Calculated properties

Task: estimate the HSE06 hybrid DFT result for a manganese–vacancy defect pair (Mn(Ga)–V(N)) in wurtzite GaN (charge +3, spin 2, about Cs symmetry, nucleus: Ga with 4 N at 1.93 to 1.99 Å, 3.12 Å from the atom with the most spin, mean of 2 alike) (remark: the isotropic part lacks core polarization).
Answer: smallest-magnitude principal value of the ⁶⁹Ga hyperfine tensor 14.4 MHz, intermediate-magnitude principal value of the ⁶⁹Ga hyperfine tensor 14.8 MHz and gallium-69 hyperfine parameter along the principal axis of strongest coupling 18.1 MHz

Task: estimate the r²SCAN with semicore states result for an O atom (bonded to 3 In at 2.09 to 2.12 Å) in a-In-Ga-O (cation ratio In:Ga = 3:1) (non-defective cell, melt-quench realization 7) (remark: such values missed their lab check; a learned potential made the glass).
Answer: C_Q(¹⁷O) 3.21 MHz

Q: What does DD-RSH-CAM give for an iron atom occupying a zirconium lattice site (Fe(Zr)) in ordered Hf0.5Zr0.5O2 in P-1 (atomically ordered alloy) (remark: this method missed its lab check on levels)?
A: The free-to-bound emission linewidth at 300 K (hole capture in charge state -2) is 0.70 eV.

Q: What does rev-vdW-DF2 give for an ordered monolayer of the thiol C6H5F9S (R-SH → RS* + ½ H2, R = 1H,1H,2H,2H-perfluorohexyl) on clean Ru(0001) single-crystal surface (grafting density 2.65 molecules/nm², 1 per simulation cell) (remark: this kind of calculation missed its lab check; such tilts were far too large)?
A: The off-normal tilt of the molecular chains is 57 °.

Task: estimate the HSE06 on r²SCAN geometries result for the recoil ejection of F from the surface of Si0.5Ge0.5(100) (2×1), H-capped on every dimer atom, with 6.5 nm⁻² of the H exchanged for F (topmost F, bonded to 1 surface Si atom, initial velocity along the outward normal, 1.22 nm² supercell, T = 0 K) (remark: not checked against measurements).
Answer: energy cost of removing a neutral fluorine atom with all atomic positions fixed 6.54 eV

Task: estimate the r²SCAN on HSE06 geometries result for a phosphorus-on-gallium antisite defect (P(Ga)) in cubic GaP (charge -1, spin 1/2, about C3v symmetry, nucleus: Ga with 4 P at 2.35 to 2.37 Å, 3.11 Å from the atom with the most spin, mean of 3 alike).
Answer: atomic spin population (Voronoi partitioning) 0.004 electrons

Task: estimate the DD-r²SCAN result for an aluminum–zirconium defect pair (Al(Si)–Zr(Si)) in alpha-quartz SiO2 in P3_221 (μ_tot(q = 0) = 1 μB, μ_tot(q = -1) = 0 μB) (remark: the pair isn't bound at some charges; such barriers missed their lab check, and real ones can be far lower).
Answer: hole capture barrier from Marcus theory (initial charge state -1) 0.44 eV

Q: What does PBEsol ΔSCF on HSE06 geometries give for an O atom (bonded to 1 Al at 1.86 Å and 2 In at 2.02 to 2.15 Å; 4.6 Å from the defect's centre; 0.6 Å into the amorphous In3GaZn2O8 from the interface) at an O vacancy (charge 0; 1.2 Å into the amorphous Al2O3 from the interface) in a stack of amorphous Al2O3/amorphous In3GaZn2O8 heterostructure (remark: atoms' shifts narrowly missed their lab check; one small model of the interface)?
A: The O 1s core-level shift (CLS) referenced to the same atom in the defect-free cell is -0.02 eV, the O 1s binding-energy shift excluding final-state screening, vs. the same atom with no defect is -0.02 eV and the final-state term of ΔEB(O 1s) relative to the same atom in the defect-free model is 0.00 eV.

Q: What does PBEsol + non-self-consistent spin-orbit coupling on rescaled r²SCAN geometries give for an isolated 1.91 nm thick (10-10) slab of Re in P6_3/mmc (16 atomic planes, top and bottom Re-terminated and truncated 0.80 Å above the next plane, [0001] transport at 300 K) (remark: not checked against measurements)?
A: The ballistic conductance per unit width at E − EF = -0.2 eV is 22.7 G₀/nm, the ballistic conductance per unit width at E − EF = -0.1 eV is 21.0 G₀/nm, the ballistic conductance per unit width at E − EF = +0.1 eV is 19.7 G₀/nm and the ballistic conductance per unit width at E − EF = +0.2 eV is 18.9 G₀/nm.

Q: What does ωB97X-D3(BJ) give for the transition state of the gas-phase protolysis SiCl2F2 + HF → SiClF3 + HCl (singlet path)?
A: The Si-Cl distance (breaking bond) is 2.33 Å, the Si–Cl Mayer BO (bond being broken) is 0.70, the H-F distance (breaking bond) is 1.23 Å, the H–F Mayer BO (bond being broken) is 0.34, the incipient Si–F bond distance is 1.80 Å and the Mayer bond order of the forming Si-F bond is 0.73.

Q: What does PBEsol (partly with r²SCAN force constants) + T-matrix and Boltzmann transport give for a platinum atom occupying a gallium lattice site (Pt(Ga)) in cubic GaAs (defect charge +1, concentration 1e20 cm⁻³, carrier-phonon scattering not included) (remark: the same calculation in r2SCAN missed its lab check on dopants that give free carriers; the defect's scattering is probably a little low; rough, as its electronic state depends on the k-points; the force constants are rough; sensitive to a small gap between the defect's levels)?
A: The lattice thermal conductivity reduction at 300 K is 64 % and the excess thermal resistivity at 300 K is 49 m K/kW.

Q: What does optB88-vdW//rev-vdW-DF2 give for SiH2I2(ads) → SiHI2(ads) + H(ads) on C54 TiSi2(111) (Si termination, CH3CH(CH3)O precoverage 4.4 nm⁻²) (simulation cell of 1.36 nm² in the surface plane) (remark: not checked against measurements; the surface itself rearranges; the layer rearranges into a lower form than its reference; an adsorbed state may be short-lived; the layer rearranges into a higher form than its reference, and a lower one may exist; the layer has a lower arrangement that the search missed; the search may have missed a lower arrangement of the layer)?
A: The energy of reaction with all species adsorbed separately is 0.68 eV.

Task: estimate the result of a mean-field microkinetic model on r²SCAN+rVV10//rev-vdW-DF2 (worse than guessing on published processes) for thermal ALD of Ni2Al3 on Al-terminated Ni2Al3(10-11) using Ni(CO)4, AlCl3 and H2 in sequence (doses: 10 Pa for 2 s then 100 Pa for 10 s then 100 Pa for 10 s, with 5 s purges) (remark: this model missed its lab check; growth from the precursor alone may be false; the model has no sink for the precursor's carbon, so any that stays limits growth; no growth of Ni2Al3, with solid C favoured; that may be false, as this functional puts deposition too far uphill).
Answer: net areal density of Al atoms added per cycle at 100 °C 0.025 atoms/nm² and net areal density of Ni atoms added per cycle at 100 °C 0.026 atoms/nm²

Q: What does RPBE ΔSCF on r²SCAN+rVV10 geometries give for a C atom (in C2H5; bonded to 3 H and C; one of 2 alike) of the adsorbed product of the step ZnEt* → Zn* + Et* (earlier: ZnEt2 dissociates at its bond to Et) on uncovered (111) face of rhodium (areal coverage of 1.01 per square nanometer) (remark: not checked against measurements; the product may have lower forms)?
A: The C 1s core-level shift vs. C bonded to 3 H and C in gaseous DEZ (adsorbate-free surface work function added) is -1.47 eV.

Task: estimate the HSE06 on r²SCAN geometries result for an O atom (bonded to 1 In and 2 Ga; 3.73 Å from the defect) at an O vacancy (charge 0; the missing O was bonded to 2 In and 2 Ga; nearest metals Ga at 1.5 Å, In at 1.8 Å, In at 2.2 Å, Ga at 2.5 Å and Ga at 3.7 Å) in a-In-Ga-O (cation ratio In:Ga = 1:2) (remark: such values missed their lab check; a learned potential made the glass).
Answer: C_Q(¹⁷O) 5.49 MHz

Q: What does PBEsol on HSE06 geometries give for a silicon–nitrogen defect pair (Si(Al)–N(i)) in wurtzite AlN (net charge +1, electron spin 1/2, roughly Cs local symmetry)?
A: The total spin-up minus spin-down population of the Al atoms is 0.07 electrons, the total spin-up minus spin-down population of the N atoms is 0.91 electrons and the total spin-up minus spin-down population of the Si atoms is 0.02 electrons.

Task: estimate the r2SCAN meta-GGA result for vacancy-mediated molybdenum diffusion in Al in Fm-3m (substitutional on the Al site, paired with V_Al).
Answer: μ(Mo) in the lowest-energy state 0 Bohr magnetons, ground-state relaxation volume -6.9 Å³ and minimum Mo-Al distance in the ground state 2.77 Å

Q: What does B2GP-PLYP-D3(BJ)//ωB97X-D3(BJ) give for gaseous InH3(AsH3) (name: (arsine)trihydridoindium) (remark: not checked against measurements)?
A: The EA (adiabatic, to the rearranged anion) is 0.44 eV and the anion vertical detachment energy (after anion rearrangement) is 2.33 eV.

Q: What does HSE06 hybrid DFT give for a near-interface Si vacancy bearing 3 H atoms in the Si4O5N2/Si(001) stack (3.4 Å deep in Si, measured from interface 1) (remark: one site in one model; shallow levels aren't counted)?
A: The stable charge state q for EF = EV (Si) is 1 e and the q at EF = E_CBM of Si is -1 e.

Task: estimate the r²SCAN+rVV10 result for an O atom (bonded to O and 3 Hf of the surface) of adsorbed atomic O on fluorinated (-111) facet of m-HfO2 (θ_F = 18.3 nm⁻²) (areal coverage of 0.76 per square nanometer) (remark: the surface is metastable, as it has a lower form; a bond of the surface opens).
Answer: O–O_surf bond length 1.49 Å, minimum adsorbate–substrate bond length d(O–Hf) 2.23 Å, longest O–Hf bond length to the surface 2.32 Å and z − z(top heavy atom of the adsorbate-free surface) -1.9 Å

Q: What does LAK ΔSCF on r²SCAN geometries give for the O atom (of those within 4 Å) whose 1s level changes most at an O vacancy (charge +2) in a-Ga-Zn-O (cation ratio Ga:Zn = 1:5) (remark: not checked against measurements; a learned potential made the glass; some sites include a lasting rearrangement of the glass)?
A: The 1-standard-deviation spread of the O 1s XPS chemical shift over 29 sites is 0.46 eV.

Q: What does HSE06 on r²SCAN geometries give for an In atom (neighbours O at 2.09, 2.23, 2.24, 2.34 and 2.58 Å; H at 1.83 Å; nearest metal In at 3.19 Å; 1.83 Å from the defect) at an O vacancy with one H 3.3 Å away (charge -1; as H on metal; the missing O was bonded to 3 In; the metals nearest to the vacant site are In at 1.4 Å, In at 1.9 Å, In at 2.3 Å, In at 3.1 Å and In at 3.8 Å) in am-In2O3 (remark: such values missed their lab check, which had only other elements; a learned potential made the glass; metals trap two of the electrons, and in HSE06 such forms are almost never as stable as charge +1; the sign means little, as η is near 1)?
A: The ¹¹⁵In NMR quadrupolar coupling parameter C_Q is 335 MHz and the asymmetry parameter η of the electric field gradient tensor is 0.86.

Task: estimate the rev-vdW-DF2 on r²SCAN+rVV10 geometries result for one H2O molecule in MgAl2O4 in non-crystalline form (at one supercell's bottleneck, with a closest H–O contact of 1.47 Å and its centre 1.09 Å from the nearest atom of the empty host) (remark: not checked against measurements; a learned potential made the glass; bonds of the glass change; for the intact gas, which may also react with the glass; the gas reacts beyond the saddle).
Answer: permeation energy barrier ΔE_perm (top of the easiest pathway through the glass, with the free gas as zero) 2.81 eV and migration energy Em (deepest site to the peak of the lowest-barrier path across the glass) 2.88 eV

Task: estimate the optB88-vdW//rev-vdW-DF2 result for the reaction Sc(acac)3* → Sc(CH3C(O)CHC(CH2)O)(acac)2* + H* on Al/Sc-terminated Al3Sc(111) precovered with 3.4 C2H5 per nm² (2.03 nm² cell, acac: acetylacetonate) (remark: the same calculation in rev-vdW-DF2 missed its lab check on clean surfaces' barriers).
Answer: ETS(covered) − ETS(clean), both relative to the gas phase 1.63 eV

Q: What does HSE06 on r²SCAN geometries give for an O atom (neighbours Zn at 2.01 Å (which has 4 O), In at 2.12 Å (5 O), In at 2.15 Å (5 O), Ga at 2.19 Å (4 O); 3.83 Å from the defect) at an O vacancy holding one H (charge -1; as H on metal; the missing O was bonded to 2 In and 1 Zn; nearest metals In at 1.8 Å, In at 1.9 Å, Zn at 2.2 Å, Ga at 2.8 Å and Ga at 3.0 Å) in am-InGaZnO4 (remark: such values missed their lab check; a learned potential made the glass; the structure isn't a minimum in HSE06; it may ionize in a larger cell; metals trap two of the electrons, and in HSE06 such forms are almost never as stable as charge +1)?
A: The C_Q(¹⁷O) is 2.84 MHz and the asymmetry parameter η of the electric field gradient tensor is 0.15.

Task: estimate the ωB97M-V//ωB97X-D3(BJ) result for gaseous La(OEt)3 (name: triethoxolanthanum).
Answer: La 6s character of the added electron's orbital in the geometry-optimised anion 47 %, La 5d character of the added electron's orbital in the geometry-optimised anion 16 %, proportion of the added electron's orbital lying outside the occupied shells of the free atoms at the optimized anion geometry 34 % and √⟨r²⟩ of the excess-electron orbital at the anion's equilibrium structure 3.2 Å

Q: What does harmonic transition-state theory on optB88-vdW//rev-vdW-DF2 give for the reaction SiH4* → SiH3* + H* on Si-terminated CoSi2(111) precovered with 2.7 Me-amd per nm² (1.49 nm² cell, Me-amd: N,N'-dimethylacetamidinate) (remark: the same calculation in rev-vdW-DF2 missed its lab check on clean surfaces' barriers; the layer has a lower arrangement that the search missed; counts from the reactant's rearranged layer)?
A: The log10 of the reactive sticking coefficient at 300 °C, neglecting site blocking by the layer is -6.8.

Q: What does transition-state theory on r²SCAN+rVV10 give for a single Zn_ad on Si(111) with all top-layer Si atoms singly Cl-terminated (remark: this method missed its lab check on barriers; a barrier under about 0.01 eV isn't resolved; the prefactor is assumed, and may be tenfold off; only a scale, as the barrier is under 3 kT)?
A: The rate constant k_hop(25 °C) per path, easiest direction is 4.4e+12 s⁻¹, the rate constant k_hop(100 °C) per path, easiest direction is 5.9e+12 s⁻¹, the rate constant k_hop(250 °C) per path, easiest direction is 8.9e+12 s⁻¹ and the rate constant k_hop(400 °C) per path, easiest direction is 1.2e+13 s⁻¹.

Q: What does PBEsol on r²SCAN geometries give for solute Mn atoms in MoSi2 in I4/mmm (Δμi ≤ 0 and vacancy E_f ≥ 0 as the only bounds on the rich limits, no limits from other compounds) (remark: the same calculation in r2SCAN missed its lab check; may not be converged with the cell's size; this route is in doubt)?
A: The equilibrium activation energy Q for diffusion via Mo vacancies in the Mo-rich limit, measured from its lowest-energy site is 9.90 eV and the equilibrium Ea for Mo-vacancy-assisted diffusion from the ground-state site, Si-rich is 8.10 eV.

Q: What does rev-vdW-DF2 give for Mo-for-N substitution at one site 4.8 Å below the N-terminated epsilon-TaN(10-11) surface (Mo shifts off the site during geometry optimization) (remark: metastable, as a structure with a displaced host atom lies over 1 eV lower)?
A: The vertical offset of Mo above the highest atoms of the clean substrate is -4.32 Å, the Mo offset from the lattice site is 0.95 Å, the r(Mo–nearest Ta) is 2.25 Å, the r(Mo–nearest N) is 2.30 Å, the q_Bader(Mo) is -0.40 e and the maximum displacement of the host atoms is 0.67 Å.

Task: estimate the HSE06 hybrid DFT result for an O vacancy with added 2 F near the interface of Al2O3 on 4H-SiC(0001) (0.8 Å into the amorphous Al2O3 from interface 1, the Si face, (0001), of 4H-SiC against Al2O3) (remark: one site in one model; shallow levels aren't counted; includes a wider rearrangement of the stack).
Answer: q (stable for all EF in the 4H-SiC gap) 0.00 e

Task: estimate the r2SCAN meta-GGA result for a Zn atom (bonded to 4 O and 1 H; to 4 O without the defect; 1.77 Å from the defect) at an O vacancy with one H 2.5 Å away (charge -1; as H on metal; the missing O was bonded to 1 Ga and 2 Zn; the metals nearest to the vacant site are Ga at 1.6 Å, Zn at 1.7 Å, Zn at 2.2 Å, Ga at 2.9 Å and Ga at 3.3 Å) in a-Ga-Zn-O (cation ratio Ga:Zn = 1:1) (remark: such values missed their lab check; a learned potential made the glass; metals trap two of the electrons).
Answer: ⁶⁷Zn quadrupolar coupling constant C_Q 7.2 MHz and asymmetry parameter η of the electric field gradient tensor 0.89